C₈H₉BCuF₆N₄ (P4/nbm, #125) | r2SCAN+rVV10 | distance to the next valence band of its spin: 0.35 eV
KRhH₂Cl₈ (P1̄, #2) | r2SCAN+rVV10 | distance to the next valence band of its spin: 0.02 eV
CsCm(SeO₄)₂ (P3̄, #147) | DFT-r2SCAN | distance to the next valence band of its spin: 0.01 eV
K₂PbUTe₄ (P2/m, #10) | r2SCAN+rVV10 | distance to the next valence band of its spin: 0.27 eV